First-principles data

| crystal | system | functional | remark | contribution of the assigned motion to the band [%] |
|---|---|---|---|---|
| α-cristobalite SiO2(101) with 4.9 single silanols per nm² | band of the rock of CH3 bonded to C (mixed with the skeletal bend at C bonded to three C and O; skeletal bend at Hf bonded to two Cl and three O; the 5th highest in wavenumber of 5 such; one mode per cell) at the reacting site after the step O-HfCl3* + tBuOH → O-HfCl2(OtBu)* + HCl (earlier: HfCl4 binds at O-H and loses Cl as HCl), 1.6 nm² cell | r²SCAN+rVV10 | the product may have lower forms | 38 |